Simulation summary

r²SCAN+rVV10 predicts that rocksalt-structured AlN with substitutional In at a cation fraction of 4.17% (fully relaxed, single Al46In2N48 SQS) has a Bader charge of Al (average) of 2.54 e, a Bader charge of In (average) of 1.76 e and a Bader charge of N (average) of -2.51 e. r²SCAN+rVV10 gives the reaction O-[C3H9Si]* + InCp → O-In* + [C3H9Si]C5H5 (InCp = (cyclopentadienyl)indium) at a full inhibitor layer of (dimethylamino)trimethylsilane (bound by SiMe3(NMe2) + H* → SiC3H9* + C2H7N; 2.8 per nm²) on a-SiO2 slab with 4.1 surface OH per nm² (simulation cell cross-section 1.45 nm²) (remark: one patch of a glass that a learned potential made; the slab has a lower form) a transition-state Bader charge of the reacting O atom of -1.59 e, a transition-state Bader charge of the reacting Si atom of 2.85 e, a transition-state Bader charge of the reacting In atom of 0.78 e and a transition-state Bader charge of the reacting C atom of -0.39 e. DFT-r2SCAN gives amorphous indium gallium zinc oxide (In:Ga:Zn = 4:1:1 in atomic ratio) with interstitial chlorine (Fermi level at the conduction band edge, relative to ½Cl2) (remark: a learned potential made the glass; not checked against measurements) a σ(E_f) over sites, q = -1 of 0.36 eV. LAK on r²SCAN geometries gives an O atom (bonded to 2 Ga at 1.76 to 1.79 Å) in low-density non-crystalline InGaZnO4 (mass density 5.24 g/cm³) (quenched sample no. 3, free of defects) (remark: such values missed their lab check; a learned potential made the glass) a ¹⁷O NMR quadrupolar coupling parameter C_Q of -4.95 MHz. DFT-r2SCAN predicts that Au on W's site in amorphous W2C (mean over sites) (remark: not checked against measurements; a learned potential made the glass) has a formation energy of the substitutional atom, bulk Au and W references of 1.53 eV. RPBE on rescaled r²SCAN geometries predicts that a self-supporting film (orientation (111), thickness 0.74 nm) of cubic nickel monoaluminide in No. 221 (9 atomic planes, both outermost planes Al, [10-1] transport at 300 K) (remark: not checked against measurements) has a ballistic electrical conductance per unit transverse length of 9.95 G₀/nm, a ballistic Landauer conductance per cross-sectional area G/A of 1.02 ×10¹⁵ S/m², a conductance per unit cross section relative to bulk in the ballistic limit of 1.02 and a bulk-normalized conductivity (CRTA, same τ as bulk) of 0.800. optB86b-vdW predicts that a 0°-aligned SnS2-on-ZrS2 heterobilayer in the AbC AbC registry (bottom-up stacking notation, uppercase anions, strained into a commensurate 1×1 cell) (remark: not checked against measurements) has a calculated band gap E_g of 1.05 eV. DD-r²SCAN gives N on Ge's site in diamond-cubic Ge in Fd-3m (net spin 0 μB at charge +1 and 1 μB at charge 0) a (0/+1) CTL above the VBM of 0.21 eV and a (0/+1) CTL below the CBM of 0.49 eV. r²SCAN+rVV10 predicts that a surface O atom (bonded to H and Si, and to Al of the adsorbate; donating an H bond to O; 0.1 Å above the adsorbate-free surface's top heavy atom) beside intact adsorbed AlEt3 on 4H-SiC(0001), with one OH on each top Si atom (coverage 1.02 per nm²) (remark: an idealized termination) has an O-H bond distance of 1.00 Å, an O-Si bond distance of 1.71 Å, an oxygen–aluminum bond distance to the adsorbate of 2.06 Å and a H-to-acceptor separation in the H bond donated to oxygen of 1.75 Å. LAK with a full core hole on r²SCAN geometries gives an O atom (neighbours Zn at 1.96 Å (which has 4 O), In at 2.03 Å (5 O), In at 2.13 Å (5 O); 2.53 Å from the defect) at an O vacancy (charge +2; the missing O was bonded to 4 In; nearest metals In at 2.1 Å, In at 2.3 Å, In at 2.6 Å, In at 2.7 Å and Zn at 3.0 Å) in amorphous indium zinc oxide with an atomic In:Zn ratio of 1:1 (remark: such values missed their lab check; a learned potential made the glass; includes a lasting rearrangement of the glass) an O K-edge absorption onset shift relative to the same atom without the defect of -0.79 eV and an O K-edge XAS centroid shift vs. the same atom in the defect-free structure of -0.10 eV. transition-state theory on r²SCAN+rVV10 gives the reaction [C5H7O2]* + AlMe2(OiPr) → Me* + [C5H7O2]AlMe(OiPr)* (AlMe2(OiPr) = isopropoxodimethylaluminium) at a full inhibitor layer of acetylacetone (enol) (bound by Hacac + OH* → C5H7O2* + H2O; 3.6 per nm²), less one molecule per cell, on a-Al2O3 slab with 7.2 surface OH per nm² (lateral cell area 1.11 nm², under 10 Pa of gas) (remark: not checked against measurements; a higher saddle may lie on the way; one patch of a glass that a learned potential made; the product can fall back, so it assumes a further step that takes 1 s; the slab has a lower form; with estimated vibrations) a log10 of the net rate per site in s⁻¹ at 150 °C, ignoring competing reactions of -7.2, a log10 of the net rate per site in s⁻¹ at 250 °C, ignoring competing reactions of -8.9 and a log10 of the net rate per site in s⁻¹ at 350 °C, ignoring competing reactions of -10.1. r²SCAN on r²SCAN+rVV10 geometries gives a surface Ru atom (bonded to 9 Ru, and to 2 C and Ru of the adsorbate; 0.1 Å above the adsorbate-free surface's top heavy atom) beside intact adsorbed (2,4-dimethylpentadienyl)(ethylcyclopentadienyl)ruthenium on uncovered (0001) face of ruthenium (adsorbed at an areal density of 0.99/nm²) (remark: partly dissociated, with a bond stretched by over 18%) a Bader charge on Ru in the ground state of 0.08 e and a net Bader charge of the core-ionized ruthenium atom, core-hole charge included of -0.22 e. DFT-HSE06 predicts that the N-for-O substitution in amorphous In-Ga oxide with 3 In to every 1 Ga (oxygen position formerly bound to one gallium (1.93 Å) and three indium atoms (2.14, 2.16, 2.27 Å)) (remark: a learned potential made the glass; not checked against measurements, and a related check on crystals missed; one site in one model) has a (-1/+1) CTL above the VBM of 1.69 eV. ωB97X-D3(BJ) predicts that gaseous Cu(NEt2)⁻ (doublet, anion of: (diethylamido)copper) has a Hirshfeld charge of the copper atom of -0.32 e, a total Hirshfeld charge of the N(C2H5)2 fragment of -0.68 e, a Hirshfeld spin population on the Cu atom of 0.88 and a NEt2 Hirshfeld spin population of 0.12. LAK on r²SCAN geometries gives a Ga atom (bonded to 5 O; to 6 O without the defect; 3.37 Å from the defect) at an O vacancy holding one H (charge -1; as H on metal; the missing O was bonded to 3 In and 1 Ga; nearest metals In at 2.0 Å, Ga at 2.1 Å, In at 2.2 Å, In at 2.4 Å and Ga at 3.2 Å) in amorphous indium gallium oxide with an atomic In:Ga ratio of 1:1 (remark: such values missed their lab check; a learned potential made the glass; it may ionize in a larger cell; metals trap two of the electrons, and in HSE06 such forms are almost never as stable as charge +1) a quadrupole interaction constant C_Q of the ⁷¹Ga nucleus of 16.9 MHz. CCSD(T)//ωB97X-D3(BJ) gives the SiF2Cl⁺ + Cl + 2e⁻ channel in electron ionization of gaseous SiF2Cl2 (remark: not checked against measurements) a thermochemical threshold at 0 K of 13.46 eV.